crystal, system, method, remark, result
α-cristobalite SiO2(101) surface with a single-silanol density of 4.9 nm⁻², "reaction O-H* + Y(MeCp)3 → O-Y(MeCp)2* + MeCpH (first ligand exchange), slab model with a 1.63 nm² lateral cell", transition-state theory on ωB97M-V//r2SCAN+rVV10, r2SCAN+rVV10 missed its lab check on barriers, "log10 of the rate constant of crossing the barrier in s⁻¹ (from the adsorbed state, 100 °C) 4.1; log10 of the rate constant of crossing the barrier in s⁻¹ (from the adsorbed state, 200 °C) 5.9; log10 of the rate constant of crossing the barrier in s⁻¹ (from the adsorbed state, 300 °C) 7.1; log10 of the rate constant of crossing the barrier in s⁻¹ (from the adsorbed state, 400 °C) 7.9"
"Si(100)-(2×1), with one NH2 and one H on each dimer, and every NH2 on the same side of the row", "reaction N-H* + Zr(NMe2)4 → N-Zr(NMe2)3* + HNMe2 (first ligand exchange), 1.18 nm² cell", transition-state theory on HSE06-D3(BJ)//r2SCAN+rVV10 with a ωB97M-V cluster correction, r2SCAN+rVV10 missed its lab check on barriers, "log10 of the rate constant of crossing the barrier in s⁻¹ (from the adsorbed state, 100 °C) 5.3; log10 of the rate constant of crossing the barrier in s⁻¹ (from the adsorbed state, 200 °C) 6.6; log10 of the rate constant of crossing the barrier in s⁻¹ (from the adsorbed state, 300 °C) 7.5; log10 of the rate constant of crossing the barrier in s⁻¹ (from the adsorbed state, 400 °C) 8.1"
otherwise clean Ge(001)-(2×1) with a Si top layer, "reaction Cl* + H* → HCl(g) (recombinative desorption) at neighbouring atoms of two dimers in one row (Si-Cl and Si-H), slab model with a 2.56 nm² lateral cell", transition-state theory on r2SCAN+rVV10, "this method missed its lab check on barriers; a state with two lone dangling bonds may have a lower, spin-polarized form; the products lie above the transition state; the saddle may be that of another motion", log10 of the rate constant of crossing the barrier in s⁻¹ (300 °C) -8.2; log10 of the rate constant of crossing the barrier in s⁻¹ (400 °C) -4.9; log10 of the rate constant of crossing the barrier in s⁻¹ (500 °C) -2.5
amorphous Si3N4 with 4.3 NH2 and 4.3 NH per nm², "etch step (*N)3SiF + HF(g) + NH3(g) → (*N)2SiF2 + *NH + NH3(g) (HF breaking the Si-N back bond, with NH3 as the proton's relay), at the Si that starts bonded to F at 1.61, N at 1.74, N at 1.74 and N at 1.75 Å, whose 1.74 Å bond breaks, 1.16 nm² cell", transition-state theory on HSE06-D3(BJ)//r2SCAN+rVV10, "r2SCAN+rVV10 missed its lab check on barriers; a higher saddle may lie on the way; its edge-sharing tetrahedra may be unusually reactive; one patch of a glass that a learned potential made; one site of one small amorphous model; the surface is metastable, as it has a lower form", "log10 of the rate constant of crossing the barrier in s⁻¹ (from the adsorbed state, 25 °C) -26.6; log10 of the rate constant of crossing the barrier in s⁻¹ (from the adsorbed state, 250 °C) -10.0; log10 of the rate constant of crossing the barrier in s⁻¹ (from the adsorbed state, 600 °C) -1.2"
otherwise H-terminated GaN(0001) with one Al atom substituted at the nearest equivalent top-layer site not bonded to the reaction site, "reaction NH2* + H* → NH3(g) (recombinative desorption) at two neighbouring top atoms (Ga-NH2 and Ga-H), H coverage of 3/4 monolayer, surface supercell of 1.05 nm²", transition-state theory on HSE06-D3(BJ)//r2SCAN+rVV10, r2SCAN+rVV10 missed its lab check on barriers; the products lie above the transition state; the surface rearranged as it relaxed, "log10 of the rate constant of crossing the barrier in s⁻¹ (from the start of the path, 700 °C) 5.0; log10 of the rate constant of crossing the barrier in s⁻¹ (from the start of the path, 900 °C) 6.5; log10 of the rate constant of crossing the barrier in s⁻¹ (from the start of the path, 1100 °C) 7.6"
otherwise uncovered (110) surface of GaAs, "reaction PH2* → PH* + H* (decomposition of an adsorbed fragment; the group's H moves to a surface As atom that is three or more bonds from its site, and its P atom bonds to a surface Ga atom that is two bonds from its site) at two bonded surface atoms (Ga-PH2 and As-H), slab model with a 1.35 nm² lateral cell", transition-state theory on rev-vdW-DF2//r2SCAN+rVV10, r2SCAN+rVV10 missed its lab check on barriers, log10 of the rate constant of crossing the barrier in s⁻¹ (400 °C) 0.0; log10 of the rate constant of crossing the barrier in s⁻¹ (550 °C) 2.2; log10 of the rate constant of crossing the barrier in s⁻¹ (700 °C) 3.7
"H-covered silicon (001) surface with 2×1 periodicity, apart from the reaction site, containing one Sb atom in the nearest like top-layer site not bonded to the reaction site", "reaction Cl* + H* → HCl(g) (recombinative desorption) at neighbouring atoms of two dimers in one row (Si-Cl and Si-H), no H on Sb, 2.36 nm² surface cell", transition-state theory on RPBE//r2SCAN+rVV10, r2SCAN+rVV10 missed its lab check on barriers; the products lie above the transition state, log10 of the rate constant of crossing the barrier in s⁻¹ (400 °C) -5.9; log10 of the rate constant of crossing the barrier in s⁻¹ (600 °C) -1.3; log10 of the rate constant of crossing the barrier in s⁻¹ (800 °C) 1.6; log10 of the rate constant of crossing the barrier in s⁻¹ (1000 °C) 3.5
RuAl(110) with 4.0 F per nm² on its terrace, "etch step *AlF + *F → AlF2(g) (the Al is an adatom, and takes F from the terrace), periodic surface cell, 1.00 nm² in area", transition-state theory on rev-vdW-DF2//r2SCAN+rVV10, not checked against measurements; a higher saddle may lie on the way; its electronic state is in doubt; r2SCAN+rVV10's magnetism here may be an artefact; the products lie above the transition state, log10 of the rate constant of crossing the barrier in s⁻¹ (25 °C) 10.2; log10 of the rate constant of crossing the barrier in s⁻¹ (250 °C) 11.4; log10 of the rate constant of crossing the barrier in s⁻¹ (600 °C) 12.0
otherwise H-passivated 4H-SiC(000-1) surface with bilayer-high steps, "reaction SiH3* → SiH2* + H* (decomposition of an adsorbed fragment; the group's H moves to a surface Si atom that is two bonds from its site) at two neighbouring atoms of a step's edge (Si-SiH3 and bare Si), slab model with a 2.62 nm² lateral cell", transition-state theory on RPBE//r2SCAN+rVV10, r2SCAN+rVV10 missed its lab check on barriers, log10 of the rate constant of crossing the barrier in s⁻¹ (1100 °C) 11.2; log10 of the rate constant of crossing the barrier in s⁻¹ (1350 °C) 11.4; log10 of the rate constant of crossing the barrier in s⁻¹ (1600 °C) 11.6
otherwise unpassivated Ge(001)-(2×1), "reaction BH* → B* + H* (decomposition of an adsorbed fragment; the group's H moves to a surface Ge atom that is two bonds from its site) bridging the two atoms of one dimer (Ge and Ge), slab model with a 2.56 nm² lateral cell", transition-state theory on rev-vdW-DF2//r2SCAN+rVV10, r2SCAN+rVV10 missed its lab check on barriers, log10 of the rate constant of crossing the barrier in s⁻¹ (300 °C) -0.4; log10 of the rate constant of crossing the barrier in s⁻¹ (400 °C) 1.7; log10 of the rate constant of crossing the barrier in s⁻¹ (500 °C) 3.2
GaN(10-10) surface terminated by one NH2 per top-layer Ga and one H per top-layer N, "reaction N-H* + N-GaMe2* → (N)2GaMe* + CH4 (later ligand exchange; following N-H* + GaMe3 → N-GaMe2* + CH4; the grafted Ga is bonded to one N and one NH2 of the surface), slab model with a 0.99 nm² lateral cell", transition-state theory on RPBE//r2SCAN+rVV10, r2SCAN+rVV10 missed its lab check on barriers; a lower path may exist, log10 of the rate constant of crossing the barrier in s⁻¹ (100 °C) -9.2; log10 of the rate constant of crossing the barrier in s⁻¹ (200 °C) -4.6; log10 of the rate constant of crossing the barrier in s⁻¹ (300 °C) -1.6; log10 of the rate constant of crossing the barrier in s⁻¹ (400 °C) 0.5
"clean Si(001)-(2×1) with one top-layer As neighbour that is not bonded to the reaction site, at the nearest like site", "reaction SiH4(g) → SiH3* + H* (dissociative adsorption) at the two atoms of one dimer (bare Si and bare Si), slab model with a 2.36 nm² lateral cell", transition-state theory on rev-vdW-DF2//r2SCAN+rVV10, r2SCAN+rVV10 missed its lab check on barriers, "log10 of the rate constant of crossing the barrier in s⁻¹ (from the adsorbed state, 800 °C) 10.4; log10 of the rate constant of crossing the barrier in s⁻¹ (from the adsorbed state, 1000 °C) 10.7"
bare Cu(111), "reaction MoCl4* → MoCl3* + Cl* (further dissociation; following MoCl5 → MoCl4* + Cl*; the grafted Mo is bonded to three Cu of the surface), 0.88 nm² cell", transition-state theory on rev-vdW-DF2//r2SCAN+rVV10, not checked against measurements; a lower path may exist; the saddle may be that of another motion, log10 of the rate constant of crossing the barrier in s⁻¹ (100 °C) 6.7; log10 of the rate constant of crossing the barrier in s⁻¹ (200 °C) 8.1; log10 of the rate constant of crossing the barrier in s⁻¹ (300 °C) 8.9; log10 of the rate constant of crossing the barrier in s⁻¹ (400 °C) 9.5
"OH-covered bixbyite Y2O3(111), bridging OH site density 3.1 per nm²", "reaction OH* + aniline → NHPh* + H2O (surface group's replacement), slab model with a 1.94 nm² lateral cell", transition-state theory on HSE06-D3(BJ)//r2SCAN+rVV10, not checked against measurements; a higher saddle may lie on the way; the product isn't quite the equation's; the products lie above the transition state, "log10 of the rate constant of crossing the barrier in s⁻¹ (from the adsorbed state, 100 °C) 0.0; log10 of the rate constant of crossing the barrier in s⁻¹ (from the adsorbed state, 200 °C) 2.8; log10 of the rate constant of crossing the barrier in s⁻¹ (from the adsorbed state, 300 °C) 4.6; log10 of the rate constant of crossing the barrier in s⁻¹ (from the adsorbed state, 400 °C) 5.9"
"hydroxylated α-Al2O3(0001), with 15.3 bridging OH per nm²", "reaction O-H* + AlMe2(OiPr) → O-AlMe2* + iPrOH (first ligand exchange), simulation box cross-sectional area: 1.37 nm2", transition-state theory on rev-vdW-DF2//r2SCAN+rVV10, r2SCAN+rVV10 missed its lab check on barriers; the products lie above the transition state, "log10 of the rate constant of crossing the barrier in s⁻¹ (from the adsorbed state, 100 °C) 6.6; log10 of the rate constant of crossing the barrier in s⁻¹ (from the adsorbed state, 200 °C) 7.8; log10 of the rate constant of crossing the barrier in s⁻¹ (from the adsorbed state, 300 °C) 8.7; log10 of the rate constant of crossing the barrier in s⁻¹ (from the adsorbed state, 400 °C) 9.2"
"otherwise uncovered Si(001)-2×1 surface, one P atom buried just below the reacting site", "reaction H* + H* → H2(g) (recombinative desorption) at neighbouring atoms of two dimers in one row (Si-H and Si-H), slab model with a 2.36 nm² lateral cell", transition-state theory on r2SCAN+rVV10, this method missed its lab check on barriers; a bare dimer is flat rather than buckled in some state; its electronic state is in doubt, log10 of the rate constant of crossing the barrier in s⁻¹ (400 °C) -4.1; log10 of the rate constant of crossing the barrier in s⁻¹ (600 °C) -0.1; log10 of the rate constant of crossing the barrier in s⁻¹ (800 °C) 2.5; log10 of the rate constant of crossing the barrier in s⁻¹ (1000 °C) 4.3